r2SCAN run on amorphous In-Ga-Zn oxide (In:Ga:Zn = 1:3:6), Zn atom (bonded to 4 O; to 5 O without the defect; 2.11 Å from the defect) at an O vacancy (charge 0; the missing O was bonded to 1 Ga and 3 Zn; nearest metals Zn at 2.1 Å, Zn at 2.1 Å, Zn at 2.5 Å, Ga at 2.6 Å and Ga at 3.1 Å) (remark: such values missed their lab check; a learned potential made the glass) finished: ⁶⁷Zn quadrupolar coupling constant C_Q = 22.6 MHz, electric field gradient asymmetry parameter = 0.59
rev-vdW-DF2 run on CF3CHO adsorbed on the Rh(211) surface (remark: this method missed its lab check) finished: adsorption energy E_ads (negative = bound) = -1.56 eV, E_form using H2O, CH4, HF and H2 gases as references = 3.23 eV
transition-state theory on r2SCAN-D4//PBE0-D3(BJ) run on gas-phase reaction Ge(NMe2)4 + HF → GeF(NMe2)3 + HNMe2 (remark: not checked against measurements; the reactants first form a complex; the barrier from the reactants' complex may be much higher) finished: decadic logarithm of the rate per molecule (s⁻¹) at T = 200 °C with 100 Pa of the co-reactant = 4.1, decadic logarithm of the rate per molecule (s⁻¹) at T = 300 °C with 100 Pa of the co-reactant = 3.9, decadic logarithm of the rate per molecule (s⁻¹) at T = 400 °C with 100 Pa of the co-reactant = 3.7
r2SCAN run on amorphous InGaZnO4 of low density (5.24 g/cm³), O atom (bonded to 2 Ga and 1 Zn; 3.65 Å from the defect) at an O vacancy holding two H (charge +2; as one H on metal and a hydroxyl; the missing O was bonded to 2 Ga and 1 Zn; nearest metals Ga at 1.7 Å, Ga at 1.9 Å, In at 4.0 Å, Ga at 4.0 Å and Zn at 4.2 Å) (remark: not checked against measurements; a learned potential made the glass; without the cell's charged background, about 0.2 eV higher per unit of positive charge; with the core hole its sign may differ) finished: initial-state O 1s core-level binding energy shift relative to the O average in the defect-free film = 0.24 eV, initial-state oxygen 1s core-electron binding energy minus that of the same atom without the defect = 0.08 eV
LAK + Boltzmann transport with a constant mean free path run on LaRu2Ge2 (I4/mmm), r2SCAN structure (remark: the same calculation in r2SCAN missed its lab check; so anisotropic that a polycrystal's value can lie far from the mean) finished: low-field ordinary Hall constant at 295 K for a field applied along the a direction (positive if hole-like) = 2.43 ×10⁻¹⁰ m³/C, normal Hall coefficient at 295 K in a weak magnetic field parallel to c (negative for n-type conduction) = 2.23 ×10⁻¹⁰ m³/C, low-field ordinary Hall constant at 295 K, averaged over field directions (positive if hole-like) = 2.37 ×10⁻¹⁰ m³/C
r2SCAN+rVV10 run on hydrogenated amorphous silicon nitride (SiN:H) with 20% H (modelled as Si44N62H26), reaction Si-N + H2O → Si-OH + H-N of one molecule with one Si-N bond, at one 1.74 Å bond picked for a low transition state, with the attacked Si bonded to 4 N, and the leaving N to 1 H and 2 Si at angles of 115° and 124° to the bond (remark: the glass is a bond-switching model; the attacked bond doesn't fully break) finished: zero-point vibrational energy (ZPVE) correction to the saddle-point energy relative to the free molecule and the gas-free glass = 0.02 eV, ZPE correction to the reaction energy (from the gas-phase molecule and pristine glass) = 0.16 eV
r2SCAN run on interstitial Cu in OH-containing a-SiO2 at one OH group per six Si, total cell charge +1, mean over cells of the lowest-energy site (remark: the glass is a bond-switching model) finished: q_Bader(Cu) = 0.75 e, net spin magnetization = 0 Bohr magnetons
r2SCAN-D4//ωB97X-D3(BJ) run on the gas-phase dissociative electron attachment e⁻ + ZnMe(NHMe) → ZnMe⁻ + NHMe (remark: not checked against measurements) finished: thermodynamic threshold energy at 0 K = 2.31 eV
RPBE run on substitutional P (on Ti) at the (113) twin interface in Strukturbericht C54 TiSi2, 1.4 solute atoms per nm², with a the shortest axis and c the longest (remark: not checked against measurements) finished: lowest segregation energy relative to the same kind of site in bulk TiSi2 (negative if bound) = -2.15 eV
RPBE on rescaled r2SCAN geometries run on PtSi (Pnma), free-standing 0.62 nm diameter [001] nanowire, 12 atoms per unit cell, composition Pt6Si6, T = 300 K, transport along the wire axis (remark: not checked against measurements; partly reconstructed from the ideal cut; gapped, so only thermal carriers conduct and the value is very unsure) finished: ballistic Landauer conductance = 0.167 G₀, ballistic conductance per unit cross-sectional area = 0.0417 ×10¹⁵ S/m², bulk-normalized ballistic conductance per area = 0.109, conductivity relative to bulk at the same constant relaxation time = 0.0209
BEEF-vdW on rev-vdW-DF2 geometries run on bare monoclinic WO3(001), ordered monolayer of the sulfonic acid C12H26O3S (R-SO3H → RSO3* + H*, R = dodecyl, H* on a surface anion), 1.84 molecules per nm², 1 per cell (remark: not checked against measurements; protons moved, so the layer isn't quite the equation's product) finished: ΔE_rxn per molecule (vs uncoated surface + gas, negative if favourable) = -1.57 eV
HSE06 on r2SCAN geometries run on amorphous In-Ga oxide (In:Ga = 1:5), In atom (bonded to 5 O; 2.85 Å from the defect) at interstitial H (charge -1; as a hydroxyl; nearest metals Ga at 2.6 Å, Ga at 2.6 Å, In at 2.8 Å, Ga at 3.1 Å and Ga at 3.1 Å) (remark: such values missed their lab check, which had only other elements; a learned potential made the glass; metals trap two of the electrons, and in HSE06 such forms are almost never as stable as charge +1) finished: QCC C_Q for In-115 = 145 MHz
r2SCAN ΔSCF on HSE06 geometries run on HfO2-on-SiO2 dielectric stack on the (110) surface of silicon, O atom (bonded to 2 Si at 1.61 to 1.62 Å with an angle of 138°; 0.4 Å into the amorphous HfO2 from the SiO2/HfO2 interface nearest the channel's lower face) in a stack (remark: atoms' shifts narrowly missed their lab check; one small model of the interface; includes this model's interface dipole) finished: O 1s BE shift (vs. mean line inside the a-SiO2 on top of the channel) = -0.06 eV
LDA run on Be-Zr co-doped wurtzite AlN with 16.7% Be and 16.7% Zr on the cation sites, stress-free, Al32Be8Zr8N48 SQS supercell, one configuration (remark: the same calculation in r2SCAN+rVV10 missed its lab check) finished: squared thickness-mode coupling factor k_t² = 13.6 %
rev-vdW-DF2 run on dissociation of adsorbed cyclo[C(CCH2)CHCH(O)CHCHCH] into cyclo[C(CCH)CHCH(O)CHCHCH]* and H* on Mo(111) (remark: this method missed its lab check) finished: ETS − EIS, with the adsorbed reactant as initial state = 0.43 eV
PBEsol run on Ga-doped anatase TiO2 with 2 Ga substituting for Ti and 1 oxygen vacancy per 8 formula units, space group C2/m, lowest-energy configuration sampled, fully relaxed at zero pressure, a ≤ b in the parent anatase frame, single domain, strain held fixed, 0 K (remark: the same calculation in r2SCAN+rVV10 missed its lab check; the anatase cell is probably only metastable) finished: large-signal permittivity along b over ±1 MV/cm = 36.5, induced dipole moment per unit volume along b in a 1 MV/cm field = 3.14 μC/cm2, stored energy density at 1 MV/cm along the b axis = 1.55 J/cm³
harmonic transition-state theory on RPBE//rev-vdW-DF2 run on reaction WCl* + H* → W* + HCl* on Si-terminated tetragonal WSi2(112) (remark: only an estimate, as no saddle converged) finished: base-10 logarithm of the per-site forward rate constant in s⁻¹ at 200 °C and unit coverages = -16.0, base-10 logarithm of the per-site forward rate constant in s⁻¹ at 300 °C and unit coverages = -10.7, base-10 logarithm of the per-site forward rate constant in s⁻¹ at 400 °C and unit coverages = -7.1, log₁₀(k_−1/s⁻¹), reverse step, per site with θ = 1 for each reacting adsorbate, T = 300 °C = 12.8
r2SCAN run on non-crystalline Ga-Zn oxide of metal composition Ga:Zn = 1:2, Zn atom (bonded to 4 O; 2.70 Å from the defect) at interstitial H (charge -1; as a hydroxyl; nearest metals Zn at 2.5 Å, Zn at 2.7 Å, Zn at 2.8 Å, Ga at 2.9 Å and Ga at 3.0 Å) (remark: such values missed their lab check; a learned potential made the glass; it may ionize in a larger cell; metals trap two of the electrons, and in HSE06 such forms are almost never as stable as charge +1) finished: ⁶⁷Zn quadrupolar coupling constant C_Q = 13.6 MHz, electric field gradient asymmetry parameter = 0.57
RPBE on rescaled r2SCAN geometries run on excess fluorine atom in a-TiSi, in one cell, at the highest saddle of the easiest endless path, with nearby atoms Ti 2.10, Ti 2.12, Ti 2.19, Si 2.28 Å away, without zero-point energy (remark: not checked against measurements; a most stable site has a host atom moved to another place, and a lower one may have been missed; for H in metallic glasses such barriers are mostly above the measured ones; a learned potential made the glass) finished: activation barrier for diffusion = 1.78 eV
HSE06 run on HfZrO4 (Pc), C on O's site, an ordered alloy, in its lowest form at each charge (remark: not checked against measurements) finished: Ω_rel for q = +2 with EF at the valence-band maximum = 5.3 Å3, trace of the relaxation volume tensor for q = +2, EF at the CBM = 8.8 Å3, sensitivity of the defect formation energy to biaxial tensile strain in the (001) plane, charge state +2, electron chemical potential at the VBM = -30 meV/%, formation energy strain slope, uniaxial tension ∥ [100], q = +2, EF − E_VBM = 0 = -1 meV/%
RPBE//rev-vdW-DF2 run on *AlH(CH3)2 + *IrCl(CO)3 → *AlH(CH3)2Cl + *Ir(CO)3 on the mixed Al/Ir-terminated IrAl(110) surface (remark: this method puts whole depositions too far uphill; a bond is so stretched that an adsorbate may be little more than its pieces) finished: ΔE_rxn (species adsorbed separately) = -0.91 eV
optB88-vdW//rev-vdW-DF2 run on CH3C(O)NC adsorbed on the Ni(111) surface (remark: the same calculation in rev-vdW-DF2 missed its lab check) finished: E_form using CH4, NH3, H2O and H2 gases as references = 3.30 eV
ωB97M-V without VV10//ωB97X-D3(BJ) run on gaseous Bi(OMe), name: methoxobismuth (remark: not checked against measurements) finished: static electronic polarizability (αxx + αyy + αzz)/3 = 9.90 Å3
rev-vdW-DF2 run on one Zr atom on substrate-free monolayer 1H-TaS2 with one vacant Ta site, most stable binding configuration finished: distance from the sheet's mid-plane = 0.00 Å, q_Bader(Zr) = 1.91 e, Hirshfeld-partitioned spin magnetization on Zr = 0.00 Bohr magnetons, net spin magnetization = 0 Bohr magnetons, distance of closest approach between Zr and S atoms = 2.55 Å, distance of closest approach between Zr and Ta atoms = 3.41 Å